Simulation summary

r2SCAN+rVV10 gives ZnInGeAs3 (Cm) a C44 of 42.9 GPa, a C55 of 38.5 GPa, a C66 of 27.7 GPa, a C15 of -3.5 GPa, a C25 of -9.7 GPa and a C35 of 13.7 GPa.
r2SCAN gives Y2Ir4ZnSn3 (P-4m2) an average atomic basin volume of yttrium from Bader analysis of 16.2 Å³, an average atomic basin volume of iridium from Bader analysis of 24.9 Å³, an average atomic basin volume of zinc from Bader analysis of 13.8 Å³ and an average atomic basin volume of tin from Bader analysis of 18.7 Å³.
r2SCAN+rVV10 gives AgInSnBr6 (P4_2nm) an Ag 4d electron count per atom (filled states) of 9.9, a centroid of the occupied Ag 4d PDOS (E_VBM = 0) of -2.44 eV, an In 5s electron count per atom (filled states) of 0.9, a centroid of the occupied In 5s PDOS (E_VBM = 0) of -6.59 eV, an In 5p electron count per atom (filled states) of 1.5 and a Sn 5s electron count per atom (filled states) of 1.9.
r2SCAN predicts that YPdAl (P2_1/m) has a N(EF) of 0.51 per eV per atom.
r2SCAN gives CdSeO4 (Pmn2_1) a b-axis hole effective mass of 2.7 m₀, a m*h,a of 6.5 m₀ and a hole effective mass along [001] of 8.3 m₀.
r2SCAN predicts that Ni2RhP (Cmcm) has a B0 of 236 GPa.
r2SCAN shifted to the HSE06 gap predicts that TlVO2(TeO3) (Pna2_1) has a static refractive index n(0) of 2.26, a high-frequency dielectric constant ε∞ of 5.09, a RI at 589 nm of 2.37, a birefringence in the long-wavelength limit of 0.119, a double refraction for 589 nm light of 0.137 and an Abbe value of 14.
r2SCAN+U gives CsFePO4 (P2_1) an O 2p electron count per atom (filled states) of 5.1 and a centroid of the occupied O 2p PDOS (E_VBM = 0) of -4.37 eV.
r2SCAN gives Cu3O2 (R-3m) an E_f of -0.49 eV/atom.
r2SCAN predicts that TiNiRuPt (Pmmm) has a first-neighbor distance r(Ni–Pt) of 2.62 Å and a first-neighbor distance r(Ti–Ru) of 2.62 Å.
r2SCAN predicts that Eu2B5O9Cl (Pnn2) has an electron effective mass m* of 0.63 m₀.
r2SCAN predicts that YPt3As (I4mm) has an Y-4d N(EF) per eV per Y atom of 0.32, a Pt-5d N(EF) per eV per Pt atom of 0.32, an As-4s N(EF) per eV per As atom of 0.032 and an As-4p N(EF) per eV per As atom of 0.36.